Calculated properties

| formula | symmetry | case | functional | remark | calculated E<sub>g</sub> [eV] | measured |
|---|---|---|---|---|---|---|
| TiRh<sub>3</sub>B | Pm-3m, #221 | - | DFT (r2SCAN) | - | 0.00 | - |
| La<sub>2</sub>Hf<sub>2</sub>O<sub>5</sub>Se<sub>2</sub> | I4/mmm, #139 | ε<sub>biax</sub> = +1.5% in the (001) plane | DFT-PBEsol | - | 1.85 | - |
| elemental manganese | Fm-3m, #225 | P = 10 GPa | MS1 | - | 0.00 | Mn (phase not stated) at ambient pressure: band gap = 0 eV (a metal, no gap) |
| LaIn<sub>2</sub>BiSe<sub>4</sub> | P2/m, #10 | ε<sub>biax</sub> = -2.4% in the (010) plane | DFT (r2SCAN) | - | 0.00 | - |
| PbHg<sub>3</sub>SSe<sub>3</sub> | P3m1, #156 | ε<sub>biax</sub> = -1.5% in the (0001) plane | PBE0 | doubtful | 1.32 | - |
| MgLa<sub>2</sub>TiO<sub>6</sub> | R-3, #148 | - | hybrid DFT (HSE06) | - | 5.02 | - |
| Zr<sub>5</sub>Al<sub>3</sub> | I4/mcm, #140 | uniaxially strained by -1.5% along [001] | DFT (r2SCAN) | - | 0.00 | - |
| RaSrCaFeO<sub>6</sub> | F-43m, #216 | - | OFR2 | - | 0.00 | - |